* CsSr4Pt2Ag2 (Immm): PBE density 5.59 g/cm3, decomposition energy (negative if stable) 42 meV atom⁻¹, cohesive energy per atom 3.06 eV/atom, DOS at E_F 0.46 per eV per atom